Calculated properties

intermetallic Cu$_3$Ni$_3$Sn$_2$ [Pm, #6] was studied in r²SCAN, where its d$_{min}$(Cu–first shell) equals 2.565 angstrom and its largest Cu–ligand distance in the first coordination shell equals 2.832 angstrom.
Within r²SCAN, Cu2As2O7 [C2/m] is found to have a d$_{min}$(Cu–first shell) of 1.919 angstrom and a largest Cu–ligand distance in the first coordination shell of 1.982 angstrom.
intermetallic AuPd$_2$CuSn$_2$ [P3m1, #156] (+1% strain along the [1$\bar{1}$00] axis, no transverse cell relaxation) was studied in r²SCAN (remark: doubtful: the cells may differ in a second way, such as a distortion that only some of them made, so their differences needn't come from the stated change), where its d$_{min}$(Cu–first shell) equals 2.706 angstrom.